{"compound": "B substituting for Si at the metastable form of the coincidence interface of C54 TiSi2(001) with N-terminated wurtzite AlN(000-1)", "system": "most stable site, one solute atom per 0.79 nm², matched at 4:9 surface cells, rotated by 0.1°, AlN strained by 2.5% and 1.9%, with a the shortest axis and c the longest", "method": "r²SCAN", "remark": "an idealized interface, with no sites tried inside the AlN; the clean interface may be only metastable", "shortest B-N distance from the solute [Å]": 1.57, "shortest B-Si distance from the solute [Å]": 2.16, "QTAIM charge of the B solute [e]": -0.42, "V_Vor(B solute) [Å^3]": 11.5}
{"compound": "interstitial B at the coincidence interface of Si-terminated CoSi2(111) with N-terminated WC-type TaN(0001)", "system": "most stable site, one solute atom per 0.86 nm², matched at 7:12 surface cells, rotated by 10.9°, TaN strained by -2.2% and -2.2%", "method": "r²SCAN", "remark": "an idealized interface, with no sites tried inside the TaN; a lower structure may exist; the clean interface may be only metastable", "shortest B-N distance from the solute [Å]": 1.40, "QTAIM charge of the B solute [e]": -0.20, "V_Vor(B solute) [Å^3]": 8.4}